Computed values

a shorted capacitor of wurtzite AlN (0001) between Zr(0001) electrodes (8 cation planes thick, hcp Zr strained to fit the film, single domain, at the interface that the polarization points away from) was studied in r²SCAN+rVV10 (remark: not checked against measurements; an electrode reconstructed; an interface reacted), where its distance between the film's outermost cation plane and the first electrode plane equals 2.26 Å, its Δz_buckling (first electrode layer) equals 0.00 Å, its QTAIM charge per unit area on the closer half of the electrode equals 27.56 e/nm², its average Bader charge per N atom in the film's outermost N layer equals -1.86 e and its signed distance from the film's outermost cation plane to its outermost nitrogen atom (outward positive) equals 3.61 Å.
The γ-line for a rigid shift of 1/2[11̄0] on the (111) plane of gallium arsenide (F4̄3m, cubic) (in the shuffle set) was studied in LDA on r²SCAN geometries (remark: not checked against measurements), where its unstable stacking-fault energy, relaxed only along the normal equals 1202 mJ/m².
Within r²SCAN+rVV10, Ca/V co-substituted wurtzite AlN with cation-site fractions of 4.17% Ca and 2.08% V (stress-free, one quasi-random Al45Ca2VN48 cell) is found to have an average effective coordination number of Al of 4.0, an average length of bonds to Al of 1.892 Å, an average effective coordination number of Ca of 4.0, an average length of bonds to Ca of 2.219 Å, an average effective coordination number of V of 4.0 and an average length of bonds to V of 1.825 Å.
Within ωB97M-V/SMD//B3LYP-D4 with 12 explicit outer waters, aqueous-phase [Zn(C₆H₅N₃)(H₂O)₅]2+ (octahedral, singlet, ligand bound by 1 ring N, protonated at ring N; ligand, in any protonation state: benzotriazole) is found to have a total IAO charge of the explicit outer hydration shell of 0.43 e.
Within LAK on r²SCAN geometries, an O atom (of a hydroxyl; neighbours In at 2.12 Å (which has 6 O), Zn at 2.15 Å (5 O), In at 2.34 Å (6 O); H at 1.005 Å; 1.0 Å from the defect) at interstitial H (charge +1; as a hydroxyl; nearest metals In at 2.5 Å, In at 2.7 Å, In at 2.8 Å, Zn at 2.8 Å and In at 2.9 Å) in amorphous 2:1:2 indium-gallium-zinc oxide (remark: such values missed their lab check; a learned potential made the glass; includes a lasting rearrangement of the glass) is found to have a nuclear quadrupole coupling constant C_Q of ¹⁷O of -4.12 MHz and a η (EFG) of 0.81.
Within r²SCAN on an unrelaxed geometry taken from a crystal, gaseous Cu(C8H5F3NO)2 (C8H5F3NO has SMILES [O-]C(=Cc1ccccn1)C(F)(F)F) (from the crystal with space group P-1, 2 formula units per primitive cell) is found to have an energy of the S = 3/2 state relative to the S = 1/2 state of 250 kJ/mol.
Within r²SCAN with half a core hole, an O atom (neighbours Ga at 1.81 Å (which has 4 O), Zn at 2.05 Å (4 O), In at 2.14 Å (6 O)) in amorphous 4:2:3 indium-gallium-zinc oxide (defect-free, quenched sample 4, 1 eV broadening, energy scale calibrated to ZnO's measured peak) (remark: such values missed their lab check; a learned potential made the glass) is found to have an O K-edge absorption onset at a cross section of 0.25 Mb of 531.87 eV, a center of mass of the O K-edge XAS spectrum between 528 and 548 eV of 538.62 eV, an energy position of peak 1 of 3 in the O K-edge X-ray absorption near-edge structure of 534.4 eV, an O K-edge XAS peak position (peak 2 of 3) of 537.9 eV and an energy of the 3rd of 3 peaks in the O K-edge XAS spectrum of 543.0 eV.
splitting of chemisorbed SiBr₃I into adsorbed SiBr₂I and a bromine adatom on Si-terminated NbSi₂(101̄2) was studied in RPBE//rev-vdW-DF2 (remark: not checked against measurements), where its reaction energy relative to isolated adsorbed species, without coadsorbate interactions equals -1.16 eV.
Within HSE06, Ti migration by the interstitial mechanism in diamond cubic Si (Fd-3m) (path: the lowest for long-range travel, charge +1) is found to have an E_mig of 1.92 eV.
Within scalar-relativistic r²SCAN, an isolated system of one neutral yttrium atom and one neutral tungsten atom (lowest electronic state found, relative to the separate atoms) (remark: not checked against measurements) is found to have an interatomic potential energy U(r) at r = 0.35 Å of 9739.8 eV, an interatomic potential energy U(r) at r = 0.4 Å of 6687.4 eV, an interatomic potential energy U(r) at r = 0.45 Å of 4704.6 eV, an interatomic potential energy U(r) at r = 0.5 Å of 3332.5 eV, an interatomic potential energy U(r) at r = 0.6 Å of 1747.3 eV and an interatomic potential energy U(r) at r = 0.7 Å of 993.8 eV.
An O atom (bonded to 1 In and 3 Zn; 3.70 Å from the defect) at an O vacancy holding two H (charge 0; as two H on metals; the missing O was bonded to 2 In and 2 Zn; nearest metals Zn at 1.9 Å, In at 2.2 Å, Zn at 2.5 Å, In at 2.5 Å and Zn at 3.0 Å) in amorphous 3:1:1 indium-gallium-zinc oxide was studied in r2SCAN (remark: not checked against measurements; a learned potential made the glass; with the core hole its sign may differ), where its O 1s BE shift (initial state only) vs. mean O BE of the defect-free film equals -0.01 eV and its O 1s binding energy shift without final-state effects, relative to the same atom in the absence of the defect equals -0.02 eV.
The removal of one surface atom as SiF4(g) on restructured amorphous SiO₂ surface bearing OH groups following uptake of 5.5 HF per nm² (1.45 nm² cell) was studied in HSE06//r²SCAN+rVV10 (remark: not checked against measurements; a rebuilt layer, which a real surface needn't reach; an upper bound; one patch of a glass that a learned potential made), where its removal energy at the easiest site found, with any ligands taken from the surface equals 3.31 eV.
the gas-phase dissociation IrCp(CO)(OH2) → Ir(CO)(OH2) + Cp was studied in B2GP-PLYP-D3(BJ)//ωB97X-D3(BJ) (remark: not checked against measurements), where its bond strength (BDE, 0 K) equals 3.03 eV.
The reaction N(surface) + 3 HCl(g) → 3 Cl(surface) + NH3(g) on β-Si₃N₄(101̄0) slab, initially clean, following replacement of nitrogen by chlorine (1.5 N nm⁻², 3 Cl for each) (1.32 nm² cell) was studied in HSE06//r²SCAN+rVV10 (remark: not checked against measurements; a rebuilt layer, which a real surface needn't reach), where its average ΔE of reaction over the coverage range from zero to the present coverage equals -5.41 eV and its mean ΔE_rxn from 0.8 nm⁻² up to this coverage equals -3.65 eV.
Ruᵢ in h-boron nitride (with the pure elements as reservoirs) was studied in rev-vdW-DF2 with HSE06 band edges (remark: a lower state may be missing; not checked against measurements), where its defect formation energy E^f for a mid-gap Fermi level equals 5.06 eV and its stable charge state q at midgap E_F equals 0.00 e.
[TiO(SO₄)(H₂O)₄](aq) + HSO₄⁻(aq) + H⁺(aq) ⇌ [Ti(SO₄)₂(H₂O)₄](aq) + H₂O (ligand, in any protonation state: sulfate) was studied in ωB97M-V/SMD//B3LYP-D4 with no outer waters and a literature proton hydration energy (remark: not checked against measurements, and ωB97M-V/SMD's mean absolute error on binding constants is 8.1 log units), where its log K_eq at 25 °C equals -8.1 and its ΔG°_rxn(25 °C) equals 46.0 kJ mol⁻¹.